Computed values

With optB86b-vdW, we obtain for a bilayer of α-In2Se3 (fourfold side down) on α-In2Se3 (fourfold side up) in AcBbA BcCaB stacking (under a vertical pressure of 2 GPa, sites lettered from the bottom, anions in capitals) (remark: not checked against measurements; a layer's own planes slip at some shifts, so it may keep its form only by symmetry; sensitive to the choice of valence shells) a vdW gap d_vdW (atomic plane to atomic plane) of 2.731 Å.

With rev-vdW-DF2, we obtain for a parallel bilayer of H-MoTe2 in AbA BcB stacking (at +2% biaxial strain, sites lettered from the bottom, anions in capitals) (remark: not checked against measurements; sensitive to the choice of valence shells) a vdW gap d_vdW (atomic plane to atomic plane) of 3.384 Å.

With DFT-LDA, we obtain for a parallel bilayer of InSe in AbbA BccB stacking (under a vertical pressure of 0.5 GPa, sites lettered from the bottom, anions in capitals) (remark: not checked against measurements) a vdW gap d_vdW (atomic plane to atomic plane) of 2.790 Å, an electrostatic potential of the top vacuum region relative to the bottom one of -16.5 mV, an interlayer shear mode (SM) frequency for rigid layers of 16.1 cm⁻¹, a layer-breathing mode (LBM) frequency for rigid layers of 28.1 cm⁻¹ and a V_top − V_bottom (mean electrostatic potential at each layer's atoms) of -18.5 mV.

With r2SCAN+rVV10, we obtain for a bilayer of WSSe (S-W-Se from the bottom) in AbA BcB stacking (sites lettered from the bottom, anions in capitals) a vdW gap d_vdW (atomic plane to atomic plane) of 3.189 Å, an interlayer shear mode (SM) frequency for rigid layers of 15.8 cm⁻¹ and a layer-breathing mode (LBM) frequency for rigid layers of 26.6 cm⁻¹.

Calculations on an R-type (AbA BcB) heterobilayer of MoSSe atop WSe2 (Se-Mo-S with Se at the interface) (sites lettered from the bottom, anions in capitals, strained to a common lattice) with DFT-LDA (remark: not checked against measurements) yield a vdW gap d_vdW (atomic plane to atomic plane) of 3.087 Å, an electrostatic potential of the top vacuum region relative to the bottom one of -814.2 mV, an interlayer shear mode (SM) frequency for rigid layers of 19.0 cm⁻¹ and a layer-breathing mode (LBM) frequency for rigid layers of 29.1 cm⁻¹.

With r2SCAN+rVV10, we obtain for a parallel bilayer of ZrS2 on H-MoTe2 in AbA BcA stacking (sites lettered from the bottom, anions in capitals, strained to a common lattice) (remark: not checked against measurements; rough, as the gap is nearly or fully closed) a vdW gap d_vdW (atomic plane to atomic plane) of 3.237 Å, an electrostatic potential of the top vacuum region relative to the bottom one of -266.4 mV, an interlayer shear mode (SM) frequency for rigid layers of 18.0 cm⁻¹, a layer-breathing mode (LBM) frequency for rigid layers of 33.6 cm⁻¹ and an electron transfer between the layers (positive when the upper layer gains electrons) of 8.40 ×10¹² cm⁻².

Calculations on the AbC/AcB structure of antiparallel (AP) bilayer SnS2 (at +4% biaxial strain, sites lettered from the bottom, anions in capitals) with rev-vdW-DF2 (remark: not checked against measurements; sensitive to the choice of valence shells) yield a vdW gap d_vdW (atomic plane to atomic plane) of 2.817 Å.

With optB86b-vdW, we obtain for a T-phase PtSe2 homobilayer with parallel AA stacking (sites lettered from the bottom, anions in capitals) (remark: not checked against measurements; sensitive to the choice of valence shells) a vdW gap d_vdW (atomic plane to atomic plane) of 2.580 Å.

With optB86b-vdW, we obtain for a bilayer of H-WSTe (S-W-Te from the bottom) on MoSe2 in AbA BcB stacking (sites lettered from the bottom, anions in capitals, strained to a common lattice) (remark: not checked against measurements; sensitive to the choice of valence shells) a vdW gap d_vdW (atomic plane to atomic plane) of 3.040 Å.

Calculations on a bilayer of α-In2Se3-type Ga2Se3 (fourfold side down) in AbBcA CbBaC stacking (sites lettered from the bottom, anions in capitals) with r2SCAN+rVV10 yield a vdW gap d_vdW (atomic plane to atomic plane) of 3.278 Å, an interlayer shear mode (SM) frequency for rigid layers of 11.9 cm⁻¹ and a layer-breathing mode (LBM) frequency for rigid layers of 21.7 cm⁻¹.

Calculations on 3R-stacked bilayer MoSe2 (AbA BcB) (at -1% biaxial strain, sites lettered from the bottom, anions in capitals) with rev-vdW-DF2 (remark: not checked against measurements; sensitive to the choice of valence shells) yield a vdW gap d_vdW (atomic plane to atomic plane) of 3.175 Å.

With DFT-LDA, we obtain for monolayer H-MoSTe (S-Mo-Te from bottom to top) on monolayer MoSe2 with AbA BaB stacking (sites lettered from the bottom, anions in capitals, strained to a common lattice) (remark: not checked against measurements) a vdW gap d_vdW (atomic plane to atomic plane) of 2.968 Å, an electrostatic potential of the top vacuum region relative to the bottom one of 1339.1 mV, an interlayer shear mode (SM) frequency for rigid layers of 18.4 cm⁻¹ and a layer-breathing mode (LBM) frequency for rigid layers of 33.2 cm⁻¹.